Simulation summary

Compound & Case & Functional & Remark & Result \\
\hline
substrate-free Hf₀.₅Zr₀.₅O₂ film with a thickness of 6 cation layers, cut parallel to the (010) plane of the polar Pca21 crystal & polar axis along c, alternating Hf and Zr planes, 1 HF adsorbed per 27 Å² surface cell on each side & r2SCAN on r2SCAN+rVV10 geometries & not checked against measurements; the bare film is only metastable & energy change from the bare film (per HF taken up, negative if favorable) -2.397 eV \\
substrate-free ZrO₂ film with a thickness of 6 cation layers, cut parallel to the (010) plane of the polar Pca21 crystal & c-axis polarization, 2 H₂O added to each side of the slab, in-plane cell area 27 Å² & LDA on r2SCAN+rVV10 geometries & the same calculation in r2SCAN+rVV10 missed its lab check; the bare film is only metastable & energy change from the bare film (per H2O taken up, negative if favorable) -1.994 eV \\
substrate-free HfO₂ film with a thickness of 8 cation layers, cut parallel to the (101) plane of the polar Pca21 crystal & c-axis polarization, 3 NH₃ added to each side of the slab, in-plane cell area 36 Å² & LDA on r2SCAN+rVV10 geometries & not checked against measurements; includes the effect of the field from its faces' net charge; the bare film is only metastable; it may have no barrier to the lower form; only metastable & energy change from the bare film (per NH3 taken up, negative if favorable) -1.365 eV \\